DFT (r2SCAN) gives the AuTi6As2(10-10) surface [P-62m] (12.1 Å film) a surface energy of 1.96 J m⁻².

DFT (LDA) predicts that the Zn2MgO3(010) surface [Pmn2_1] (9.6 Å film) (remark: doubtful: it includes the strain energy of another functional's geometry) has a surface energy of 1.52 J m⁻².

r2SCAN+SOC gives the YMg2Sr(110) surface [P4/mmm] (11.1 Å film) a surface energy of 0.72 J m⁻².

BEEF-vdW predicts that the Ni8Co4Fe(100) surface [C2/m] (11.6 Å film) (remark: doubtful: it includes the strain energy of another functional's geometry) has a surface energy of 2.47 J m⁻².